monoclinic hafnia in P2_1/c, C interstitial defect, spin state with total moment 1 μB for defect charge -3 and 0 μB for defect charge -4, metastable form of the defect at charge -3 by DD-r²SCAN (remark: one charge is never the lowest (negative U); the same atoms are lower as another defect; an unsure charge correction; such values missed their lab check) → vertical PL energy, conduction band electron captured by the defect at q = -3 0.79 eV, optical ionization energy (vertical) for electron detrapping from charge -4 3.42 eV